Simulation summary

Calculations on the gas-phase dissociative electron attachment e⁻ + PO(OMe) → PO + OCH3⁻ with B2GP-PLYP-D3(BJ)//ωB97X-D3(BJ) (remark: not checked against measurements) yield a thermochemical onset at 0 K of 2.77 eV. Calculations on a Lu-on-Hf substitution in monoclinic hafnium dioxide [P21/c] (net magnetization 1 μB (q = 0), 0 μB (q = -1)) with HSE06 (remark: the same atoms are lower as another defect; such energies were too low in their lab check) yield a vertical emission energy for recombination of a conduction band electron with the defect in charge state 0 of 3.99 eV. Calculations on a hole-induced peroxide defect (self-trapped holes, net charge +2) in amorphous InGaZnO4 generated by melt quenching at 270 K/ps (on atoms within a few Å of an O site at the top of the valence band, originally bonded to Ga at 1.82 Å, Zn at 1.86 Å, In at 2.24 Å, Fermi level at the conduction band minimum, against the perfect film) with HSE06 (relaxed in HSE06) (remark: a learned potential made the glass; not checked against measurements, and a related check on crystals missed; one site in one model) yield a formation energy at charge +2 of 3.82 eV. With r2SCAN, we obtain for polar orthorhombic (Pca21) ZrO2 (stress-free, uniform polarization reversal through the tetragonal structure) (remark: not checked against measurements) a polarization reversal barrier of 40.8 meV per formula unit. With optB88-vdW//rev-vdW-DF2, we obtain for Ta(CH3O)2(NH3)(ads) → Ta(CH3O)(NH3)(ads) + CH3O(ads) on ε-TaN(10-11) (N termination) (remark: this method puts whole depositions too far uphill) a reaction energy relative to isolated adsorbed species, without coadsorbate interactions of -0.21 eV. Calculations on a free-standing [0001] nanowire (d = 0.64 nm) of hexagonal elemental ruthenium (Ru) [P63/mmc] (10-atom repeat unit) with PBEsol on rescaled r²SCAN geometries yield a DOS at EF of 2.14 states/(eV atom). Calculations on the gas-phase electron-impact dissociative ionization AlH(PH3) + e⁻ → H⁺ + Al(PH3) + 2e⁻ with ωB97M-V//ωB97X-D3(BJ) (remark: not checked against measurements) yield a thermochemical onset at 0 K of 16.52 eV. With HSE06, we obtain for a Si dangling bond (backed by two Si and one Ge) near the interface of HfO2/SiO2 on Si0.5Ge0.5(001) strained to Si (0.6 Å into the Si0.5Ge0.5 from interface 1, the upper (001) face of Si0.5Ge0.5 against SiO2) (remark: one site in one model; one charge is only metastable; this method failed its lab check on Si and SiC) an energy of the +1/0 transition level relative to the valence-band edge of Si0.5Ge0.5 of -0.21 eV, an Ec − E(+1/0), Si0.5Ge0.5 of 0.95 eV, a (+1/0) charge transition level above the VBM of amorphous SiO2 of 4.28 eV, a CTL (+1/0) depth below the a-SiO2 CBM of 3.19 eV, a (+1/0) charge transition level above the VBM of amorphous HfO2 of 3.50 eV and a CTL (+1/0) depth below the a-HfO2 CBM of 2.06 eV.